Simulation summary

| formula | space group | functional | remark | ΔH_f [eV/atom] |
|---|---|---|---|---|
| GePbSe₂ | P4/mmm, no. 123 | PET-OMat-S (machine-learned potential) | - | -0.32 |
| MoNi₄Ti | F4̄3m, no. 216 | PET-OMat-S (machine-learned potential) | - | -0.15 |
| AlGaNP | P3m1, no. 156 | PBEsol | - | -0.41 |
| HfNbSi₆Ta | P2, no. 3 | PW91 | doubtful: it includes the strain energy of another functional's geometry | -0.49 |